First-principles data

crystal & symmetry & method & result \\
\hline
Y2RhSi3 & P6/mmm & r²SCAN & electric field gradient V$_{zz}$ at Rh 12.1 ×10²¹ V/m²; EFG asymmetry parameter η at the Rh site 0.00; electric field gradient V$_{zz}$ at Si -2.04 ×10²¹ V/m²; EFG asymmetry parameter η at the Si site 0.37 \\
Cu$_5$Au$_7$Sn & Imm2 & r²SCAN & electric field gradient V$_{zz}$ at Sn -6.88 ×10²¹ V/m²; EFG asymmetry parameter η at the Sn site 0.82 \\
Ta$_5$Nb$_4$Rh & P4/mmm & r²SCAN & electric field gradient V$_{zz}$ at Rh -11.3 ×10²¹ V/m²; EFG asymmetry parameter η at the Rh site 0.00 \\
RaGeTeO6 & P-6c2 & r²SCAN & electric field gradient V$_{zz}$ at Ra -41.3 ×10²¹ V/m²; EFG asymmetry parameter η at the Ra site 0.00; electric field gradient V$_{zz}$ at Ge 0.71 ×10²¹ V/m²; EFG asymmetry parameter η at the Ge site 0.00; absolute value of the nuclear quadrupole coupling constant of germanium 3.35 MHz; highest nuclear quadrupole resonance frequency of germanium 0.559 MHz \\
C$_{11}$H$_{13}$NO$_2$ & C2 & r2SCAN+rVV10 & electric field gradient V$_{zz}$ at N -8.65 ×10²¹ V/m²; EFG asymmetry parameter η at the N site 0.28; absolute value of the nuclear quadrupole coupling constant of nitrogen 4.28 MHz; highest nuclear quadrupole resonance frequency of nitrogen 3.51 MHz \\
Y$_2$Ag$_2$Zn$_3$ & C2/m & r²SCAN & electric field gradient V$_{zz}$ at Y 2.07 ×10²¹ V/m²; EFG asymmetry parameter η at the Y site 0.02; electric field gradient V$_{zz}$ at Ag 7.28 ×10²¹ V/m²; EFG asymmetry parameter η at the Ag site 0.66 \\
Ta$_2$VW$_5$ & I4/mmm & r²SCAN & electric field gradient V$_{zz}$ at Ta -2.72 ×10²¹ V/m²; EFG asymmetry parameter η at the Ta site 0.13; absolute value of the nuclear quadrupole coupling constant of tantalum 208 MHz; highest nuclear quadrupole resonance frequency of tantalum 44.6 MHz; electric field gradient V$_{zz}$ at V 0.58 ×10²¹ V/m²; EFG asymmetry parameter η at the V site 0.00 \\
TbZn2PN4 & I-42m & r²SCAN & electric field gradient V$_{zz}$ at N -2.84 ×10²¹ V/m²; EFG asymmetry parameter η at the N site 0.75; absolute value of the nuclear quadrupole coupling constant of nitrogen 1.41 MHz; highest nuclear quadrupole resonance frequency of nitrogen 1.32 MHz \\
CsCeF$_5$ & Immm & r²SCAN & electric field gradient V$_{zz}$ at Cs 3.61 ×10²¹ V/m²; EFG asymmetry parameter η at the Cs site 0.77; absolute value of the nuclear quadrupole coupling constant of cesium 0.299 MHz; highest nuclear quadrupole resonance frequency of cesium 0.060 MHz; electric field gradient V$_{zz}$ at Ce 16.0 ×10²¹ V/m²; EFG asymmetry parameter η at the Ce site 0.26 \\
RhSc$_{7}$Cl$_{12}$ & R$\bar{3}$ & r²SCAN & electric field gradient V$_{zz}$ at Rh 14.6 ×10²¹ V/m²; EFG asymmetry parameter η at the Rh site 0.24 \\
Mg$_3$Rh$_3$In & R$\bar{3}$m & r²SCAN & electric field gradient V$_{zz}$ at In 20.7 ×10²¹ V/m²; EFG asymmetry parameter η at the In site 0.00; absolute value of the nuclear quadrupole coupling constant of indium 386 MHz; highest nuclear quadrupole resonance frequency of indium 64.3 MHz \\
Ca$_2$Cu$_2$In & C2/c & r²SCAN & electric field gradient V$_{zz}$ at Ca 1.49 ×10²¹ V/m²; EFG asymmetry parameter η at the Ca site 0.57; absolute value of the nuclear quadrupole coupling constant of calcium 1.47 MHz; highest nuclear quadrupole resonance frequency of calcium 0.305 MHz; electric field gradient V$_{zz}$ at Cu 5.53 ×10²¹ V/m²; EFG asymmetry parameter η at the Cu site 0.09 \\
Ca$_9$In$_3$N$_2$ & P$\bar{3}$m1 & r²SCAN & electric field gradient V$_{zz}$ at N -0.58 ×10²¹ V/m²; EFG asymmetry parameter η at the N site 0.09; absolute value of the nuclear quadrupole coupling constant of nitrogen 0.288 MHz; highest nuclear quadrupole resonance frequency of nitrogen 0.222 MHz \\
MgCuGe & I4/mmm & r²SCAN & electric field gradient V$_{zz}$ at Mg -0.86 ×10²¹ V/m²; EFG asymmetry parameter η at the Mg site 0.00; absolute value of the nuclear quadrupole coupling constant of magnesium 4.13 MHz; highest nuclear quadrupole resonance frequency of magnesium 1.24 MHz; electric field gradient V$_{zz}$ at Cu -1.13 ×10²¹ V/m²; EFG asymmetry parameter η at the Cu site 0.12 \\
RbKPb2Bi2 & Imm2 & r2SCAN+rVV10 & electric field gradient V$_{zz}$ at Rb -0.61 ×10²¹ V/m²; EFG asymmetry parameter η at the Rb site 0.63; absolute value of the nuclear quadrupole coupling constant of rubidium 1.97 MHz; highest nuclear quadrupole resonance frequency of rubidium 1.05 MHz; electric field gradient V$_{zz}$ at K 0.42 ×10²¹ V/m²; EFG asymmetry parameter η at the K site 0.52 \\
LiBaSF & P4/nmm & r²SCAN & electric field gradient V$_{zz}$ at F 1.05 ×10²¹ V/m²; EFG asymmetry parameter η at the F site 0.00 \\
lanthanum diarsenide & P2$_1$/c & r2SCAN+rVV10 & electric field gradient V$_{zz}$ at La 5.98 ×10²¹ V/m²; EFG asymmetry parameter η at the La site 0.99; absolute value of the nuclear quadrupole coupling constant of lanthanum 29.8 MHz; highest nuclear quadrupole resonance frequency of lanthanum 5.71 MHz \\
WCrP & Pnma & r²SCAN & electric field gradient V$_{zz}$ at P 3.68 ×10²¹ V/m²; EFG asymmetry parameter η at the P site 0.25 \\
MgAu$_5$Zn$_6$ & Immm & r²SCAN & electric field gradient V$_{zz}$ at Mg 0.99 ×10²¹ V/m²; EFG asymmetry parameter η at the Mg site 0.42; absolute value of the nuclear quadrupole coupling constant of magnesium 4.75 MHz; highest nuclear quadrupole resonance frequency of magnesium 1.38 MHz \\
TiCo$_6$Sn$_6$ & P6/mmm & r²SCAN & electric field gradient V$_{zz}$ at Ti -0.18 ×10²¹ V/m²; EFG asymmetry parameter η at the Ti site 0.00; absolute value of the nuclear quadrupole coupling constant of titanium 1.08 MHz; highest nuclear quadrupole resonance frequency of titanium 0.231 MHz; electric field gradient V$_{zz}$ at Co 5.65 ×10²¹ V/m²; EFG asymmetry parameter η at the Co site 0.58 \\
Li$_4$Pd$_2$TlGe & P$\bar{4}$m2 & r²SCAN & electric field gradient V$_{zz}$ at Pd 2.48 ×10²¹ V/m²; EFG asymmetry parameter η at the Pd site 0.84; absolute value of the nuclear quadrupole coupling constant of palladium 39.6 MHz; highest nuclear quadrupole resonance frequency of palladium 10.8 MHz; electric field gradient V$_{zz}$ at Tl -5.63 ×10²¹ V/m²; EFG asymmetry parameter η at the Tl site 0.00 \\
RbMgBrCl2 & P4/mmm & r2SCAN+rVV10 & electric field gradient V$_{zz}$ at Cl 8.72 ×10²¹ V/m²; EFG asymmetry parameter η at the Cl site 0.11; absolute value of the nuclear quadrupole coupling constant of chlorine 17.2 MHz; highest nuclear quadrupole resonance frequency of chlorine 8.63 MHz \\
Na$_2$TiWO$_6$ & P4mm & r²SCAN & electric field gradient V$_{zz}$ at Na -0.35 ×10²¹ V/m²; EFG asymmetry parameter η at the Na site 0.22; absolute value of the nuclear quadrupole coupling constant of sodium 0.875 MHz; highest nuclear quadrupole resonance frequency of sodium 0.441 MHz; electric field gradient V$_{zz}$ at Ti -2.27 ×10²¹ V/m²; EFG asymmetry parameter η at the Ti site 0.00 \\
C$_{12}$H$_9$Cl$_2$CuN$_3$S & Cc & r2SCAN+rVV10 & electric field gradient V$_{zz}$ at Cu -8.34 ×10²¹ V/m²; EFG asymmetry parameter η at the Cu site 0.86; absolute value of the nuclear quadrupole coupling constant of copper 44.4 MHz; highest nuclear quadrupole resonance frequency of copper 24.8 MHz; electric field gradient V$_{zz}$ at S -28.4 ×10²¹ V/m²; EFG asymmetry parameter η at the S site 0.84 \\
KPa(PO$_4$)$_2$ & P$\bar{3}$ & r²SCAN & electric field gradient V$_{zz}$ at P -5.91 ×10²¹ V/m²; EFG asymmetry parameter η at the P site 0.00 \\
Rb$_4$HgCl$_6$ & R$\bar{3}$c & r2SCAN+rVV10 & electric field gradient V$_{zz}$ at Cl 8.32 ×10²¹ V/m²; EFG asymmetry parameter η at the Cl site 0.14; absolute value of the nuclear quadrupole coupling constant of chlorine 16.4 MHz; highest nuclear quadrupole resonance frequency of chlorine 8.24 MHz \\
calcium copper oxychloride & I4/mmm & r2SCAN+U & electric field gradient V$_{zz}$ at Ca 0.40 ×10²¹ V/m²; EFG asymmetry parameter η at the Ca site 0.00; absolute value of the nuclear quadrupole coupling constant of calcium 0.394 MHz; highest nuclear quadrupole resonance frequency of calcium 0.084 MHz; electric field gradient V$_{zz}$ at Cu -9.29 ×10²¹ V/m²; EFG asymmetry parameter η at the Cu site 0.00 \\
Ta$_5$V & Cmcm & r²SCAN & electric field gradient V$_{zz}$ at V -1.45 ×10²¹ V/m²; EFG asymmetry parameter η at the V site 0.37; absolute value of the nuclear quadrupole coupling constant of vanadium 1.83 MHz; highest nuclear quadrupole resonance frequency of vanadium 0.386 MHz \\
C$_8$H$_6$ClNO$_2$ & P2$_1$2$_1$2$_1$ & r2SCAN+rVV10 & electric field gradient V$_{zz}$ at N -6.19 ×10²¹ V/m²; EFG asymmetry parameter η at the N site 0.43; absolute value of the nuclear quadrupole coupling constant of nitrogen 3.06 MHz; highest nuclear quadrupole resonance frequency of nitrogen 2.62 MHz; electric field gradient V$_{zz}$ at Cl 35.1 ×10²¹ V/m²; EFG asymmetry parameter η at the Cl site 0.12 \\
Sr2MnHfSe5 & Cmc21 & r2SCAN+rVV10 & electric field gradient V$_{zz}$ at Mn 5.11 ×10²¹ V/m²; EFG asymmetry parameter η at the Mn site 0.68; absolute value of the nuclear quadrupole coupling constant of manganese 40.7 MHz; highest nuclear quadrupole resonance frequency of manganese 11.4 MHz; electric field gradient V$_{zz}$ at Hf -15.7 ×10²¹ V/m²; EFG asymmetry parameter η at the Hf site 0.29 \\
HfFe$_3$Zn$_9$ & C2/m & r²SCAN & electric field gradient V$_{zz}$ at Hf 16.6 ×10²¹ V/m²; EFG asymmetry parameter η at the Hf site 0.34; absolute value of the nuclear quadrupole coupling constant of hafnium 1356 MHz; highest nuclear quadrupole resonance frequency of hafnium 287 MHz \\
ScMg$_2$In & Amm2 & r²SCAN & electric field gradient V$_{zz}$ at In 9.96 ×10²¹ V/m²; EFG asymmetry parameter η at the In site 0.04; absolute value of the nuclear quadrupole coupling constant of indium 186 MHz; highest nuclear quadrupole resonance frequency of indium 31.0 MHz \\